Simulation summary

[DFT-r2SCAN] rock-salt YN [Fm-3m], +0.5% biaxial strain in the (001) plane: lowest ω_opt(Γ) (< 0 if imaginary) = 181.8 cm⁻¹
[DFT-PBEsol] Al₃AsSb₂ [P-4m2]: lowest ω_opt(Γ) (< 0 if imaginary) = 47.52 cm⁻¹
[DFT-PBEsol] KGdPo₂ [P6₃/mmc]: lowest ω_opt(Γ) (< 0 if imaginary) = 21.63 cm⁻¹
[DFT-r2SCAN] Zr₂N₂Te [P6₃/mmc], +1% (0001) biaxial strain: lowest ω_opt(Γ) (< 0 if imaginary) = 67.79 cm⁻¹